First-principles data

Sr3AlO4F in I4/mcm | HSE06 | calculated smallest valence-to-conduction band separation at the same k-point: 6.30 eV | calculated band gap including spin-orbit coupling: 5.92 eV
MnGe2Se4 in C2/m | r2SCAN+U+rVV10 | ρ: 4.83 g cm⁻³ | energy relative to competing phases: 64 meV atom⁻¹
Y<sub>2</sub>SiSe in R-3m, neutral Se monovacancy (V<sub>Se</sub>) | r2SCAN+rVV10 | net moment change per monovacancy (ΔM<sub>vac</sub>): 0.00 μ_B
barium zinc niobate in P-3m1 | r²SCAN | net spin moment: 0.0 μB/atom
Sm<sub>2</sub>Pd<sub>5</sub>Cu<sub>5</sub> in Cmmm | r²SCAN (remark: 4f moments left out) | net spin moment: 0.0 μB/atom
CuCdSb(100) surface in F-43m | r²SCAN | specific surface energy: 0.6 J/m2
CaCu5-type lanthanum pentanickel(10-10) surface | RPBE | RPBE adsorption energy of O: -1.594 eV
Li<sub>2</sub>CdGeSe<sub>4</sub> in Pmn2<sub>1</sub> | r2SCAN+rVV10 | ρ: 4.40 g cm⁻³ | energy relative to competing phases: -21 meV atom⁻¹ | cohesive energy E<sub>c</sub>: 3.30 eV per atom [experiment: Li2CdGeSe4 (orthorhombic): density = 4.357 g/cm³ (calculated from X-ray cell)]
wurtz-stannite Cu<sub>2</sub>MgSiSe<sub>4</sub> | HSE06 | E<sub>form</sub>: -0.7 eV per atom
Ca<sub>2</sub>Ni<sub>3</sub>O<sub>8</sub> in C2/m | QSGW | lowest direct quasiparticle bandgap at the QSGW level: 3.08 eV
Mg5CdS6 in C2/m, (10-1) surface | r²SCAN | specific surface energy: 0.5 J/m2
CsHoS<sub>2</sub> in R-3m | r2SCAN+rVV10 (remark: 4f moments left out) | net spin moment: 0.0 μB/atom